## zinc-blende ZnSe in F-43m, no. 216, Al_Zn, charge +1
DFT-PBEsol results
separation between the aluminum atom and each of its 4 nearest selenium atoms: 2.42 Å
Al–Se bond-stretching force constant (4 nearest Se neighbours): 5.7 eV/Å²